Simulation summary

We ran a collision-limit estimate on PBE0-D3(BJ) on the gas-phase reaction TaCl4(dmp) → TaCl4 + dmp (dmp: 3-dimethylaminopropyl) (remark: not checked against measurements) and found that its log10 of an upper bound on the high-pressure rate constant in s⁻¹ at 200 °C is -10.4, its log10 of an upper bound on the high-pressure rate constant in s⁻¹ at 300 °C is -4.8 and its log10 of an upper bound on the high-pressure rate constant in s⁻¹ at 400 °C is -0.9.
When an isolated Mo adatom on a pseudomorphic Pt monolayer on Ru(0001) is calculated with transition-state theory on RPBE with r2SCAN+rVV10's prefactor (remark: not checked against measurements; the added element's arrangement is assumed; only a scale, as the barrier is under 3 kT), the rate constant k<sub>hop</sub>(400 °C) per path, easiest direction is 1.7e+11 s⁻¹.
We ran ωB97M-V/C-PCM//B3LYP-D4 on the aqueous reaction HCl + SiH2(SiH3)2 → H2 + SiHCl(SiH3)2 (undissociated molecules at 1 mol/L in pure water, no explicit solvent) (remark: checked against only a few measurements) and found that its G(products) − G(reactants) at 25 °C is -59.0 kJ/mol.
We ran r²SCAN on the Lu vacancy on the Lu termination of C15-phase Al<sub>2</sub>Lu(100) (most stable termination, unreconstructed) (remark: this method missed its lab check on pure metals' adatoms; a lower path may exist; uses lower magnetic states in which it wasn't relaxed; this ideal face wouldn't be stable in equilibrium) and found that its fast-axis migration energy (faster of two orthogonal surface axes) is 2.23 eV and its barrier height for defect migration along the slower of two perpendicular surface axes is 2.85 eV.
When one NH3 molecule in low-k organosilicate glass (SiCOH) with a 1:3 CH3:Si ratio (Si<sub>30</sub>C<sub>10</sub>O<sub>55</sub>H<sub>30</sub> supercell) is calculated with r2SCAN+rVV10 (remark: not checked against measurements; the glass is a bond-switching model; in some cells what the saddle joins is unconfirmed, or a lower path may be missing, or the top is approximate, as no saddle converged), the activation energy for permeation, from the gas phase to the top of the easiest path through the glass (median of 5 cells) is 0.23 eV, the zero-point-corrected permeation barrier (maximum along the most favorable pathway through the glass, referenced to the isolated gas-phase species, median of 5 simulation cells) is 0.31 eV, the activation energy for diffusion, from the most stable site to the top of the easiest path through the glass (median of 5 cells) is 0.74 eV and the diffusion barrier height ΔE‡ + ΔZPE (highest point of the easiest path through the glass minus the lowest site, median of 5 cells) is 0.70 eV.
We ran PBEsol on Hf on Ir's site in fcc Ir (space group Fm-3m) (remark: this method missed its lab check) and found that its hydrostatic strain-induced shift in formation energy at ΔV/V = -1.5% is 162 meV, its hydrostatic strain-induced shift in formation energy at ΔV/V = +1.5% is -160 meV, its strain-induced change in formation energy, (111) biaxial strain of -2% is 326 meV, its strain-induced change in formation energy, (111) biaxial strain of +2% is -314 meV, its strain-induced shift in formation energy, uniaxial stress along [100], ε = -1% is 45 meV and its strain-induced shift in formation energy, uniaxial stress along [100], ε = +1% is -48 meV.
When the CH<sub>2</sub>CH<sub>2</sub>CH<sub>2</sub>CH<sub>2</sub>CH<sub>2</sub>CH<sub>2</sub>CHCH ring adsorbed on Pt(111) is calculated with rev-vdW-DF2 (remark: this method missed its lab check on binding energies), the harmonic Gibbs free energy of adsorption at 10 Pa and 200 °C is -0.39 eV, the harmonic Gibbs free energy of adsorption at 10 Pa and 300 °C is -0.11 eV and the harmonic Gibbs free energy of adsorption at 10 Pa and 400 °C is 0.18 eV.
We ran HSE06 on Hg at the Ga position in InGaZnO<sub>4</sub> (IGZO) (space group P2/m, No. 10) (ordered cation distribution, stable (not metastable) configuration for each charge state) (remark: not checked against measurements) and found that its acceptor ionization energy (0/-) is 1.20 eV, its pressure derivative of the (0/-1) level position above the valence-band maximum is 9 meV/GPa and its pressure coefficient of the (0/-1) transition level relative to the conduction band, as depth below the CBM is 14 meV/GPa.
When the initial uptake of MoCl5 after the inhibitor trimethoxy(phenyl)silane (100 Pa; a full layer wherever it stays) on adsorbate-free Mo(110) against non-crystalline Si<sub>3</sub>N<sub>4</sub> with 4.3 NH<sub>2</sub> and 4.3 NH per square nanometre (precursor pressure of 10 Pa) is calculated with transition-state theory on optB88-vdW//r2SCAN+rVV10 (no better than guessing on published processes) (remark: r2SCAN+rVV10 missed its lab check on sticking probabilities; first steps on ideal surfaces, not a film's selectivity; one patch of a glass that a learned potential made; the slab has a lower form; this approach missed its lab check on selectivity; uptake on Mo(110) may be too high; uptake on Si3N4 may be too high), the lg of the substrate-to-substrate uptake rate ratio, Mo(110) divided by Si<sub>3</sub>N<sub>4</sub>, T = 250 °C is 0.0, the lg of the substrate-to-substrate uptake rate ratio, Mo(110) divided by Si<sub>3</sub>N<sub>4</sub>, T = 400 °C is 0.0 and the lg of the substrate-to-substrate uptake rate ratio, Mo(110) divided by Si<sub>3</sub>N<sub>4</sub>, T = 550 °C is 0.4.
We ran ωB97M-V with measured sublimation enthalpies and rev-vdW-DF2's formation energy of the solid on the reaction 3 Mo(PF3)6(g) + 1/3 Si3H8(g) → Mo3Si(s) + 18 PF3(g) + 4/3 H2(g) (remark: this method missed its lab check) and found that its enthalpy of reaction at 298 K is 5.17 eV.
When Pt<sub>5</sub>CdP (space group P4/mmm, No. 123) (r2SCAN-relaxed structure) is calculated with HSE06, the product of bulk resistivity and electron mean free path for current along a, with constant mean free path is 16.3 ×10⁻¹⁶ Ω m², the ρ₀λ product along c (constant mean free path approximation) is 17.1 ×10⁻¹⁶ Ω m² and the constant-mean-free-path ρλ (harmonic mean over the three principal axes) is 16.5 ×10⁻¹⁶ Ω m².
We ran r2SCAN ΔSCF on r2SCAN+rVV10 geometries on a surface O atom (bonded to Hf, and to Hf of the adsorbate; accepting an H bond from O; level with the adsorbate-free surface's top heavy atom) beside the adsorbed product of the step O-Hf(NEtMe)3* → O-Hf(NEtMe)(NMeCHMe)* + HNEtMe (earlier: Hf(NEtMe)4 binds at O-H and loses NEtMe as HNEtMe) on hydroxylated (-111) surface of monoclinic HfO<sub>2</sub> with 2.3 terminal and 2.3 bridging OH groups per nm² (surface coverage 0.76 nm⁻²) (remark: its lab check passed, but had no case like this; the product may have lower forms) and found that its E<sub>B</sub>(O 1s) (adsorbate-free surface E<sub>vac</sub> = 0, calibrated to one experimental line) is 534.95 eV, its ΔE<sub>B</sub>(O 1s) relative to the substrate line is -0.26 eV, its O 1s BE shift from the substrate line (initial-state part only) is -0.29 eV and its final-state (screening) contribution to the O 1s binding energy shift from the substrate line is 0.03 eV.
We ran ωB97M-V//PBE0-D3(BJ) on the gas-phase reaction Si(NMe2)3(OiPr) → SiH(NMe2)3 + Me2CO (remark: not checked against measurements) and found that its ΔH‡ (298 K), one step is 287.4 kJ/mol, its ΔG^‡ for one step at 298 K, 1 bar is 291 kJ/mol, its ΔG^‡ for one step at 500 K, 1 bar is 292 kJ/mol and its ΔG^‡ for one step at 700 K, 1 bar is 293 kJ/mol.
When the etch step (*O)3SiF + CHF3(g) → (*O)2SiF2 + *OCHF2 (CHF3 breaking the Si-O back bond) on α-cristobalite SiO2(101) with 4.9 single silanols per nm² (1.63 nm² cell) is calculated with r2SCAN+rVV10 (remark: charges from the smooth valence density), the q<sub>Bader</sub>(TS) summed over the atoms from the gas is -0.07 e and the overall Bader (AIM) charge on the atoms of gas-phase origin with the products adsorbed on the surface is -0.26 e.
When P42/nmc-phase ZrO<sub>2</sub> whose cation sites are 6.25% Y and whose anion sites are 3.12% F (zero stress, one Zr<sub>30</sub>Y<sub>2</sub>O<sub>62</sub>F<sub>2</sub> special quasirandom structure (SQS)) is calculated with PBEsol (remark: not checked against measurements), the tr(ε<sub>∞</sub>)/3 is 5.43.
When cleavage of fluorine from surface-bound SiH<sub>2</sub>F<sub>2</sub>, with SiH<sub>2</sub>F and F both staying adsorbed, on C54-TiSi<sub>2</sub>(111) terminated by silicon is calculated with optB88-vdW//rev-vdW-DF2 (remark: the same calculation in rev-vdW-DF2 missed its lab check), the activation barrier relative to the adsorbed reactant is 0.78 eV and the saddle-point energy with respect to the gaseous reactant is 0.45 eV.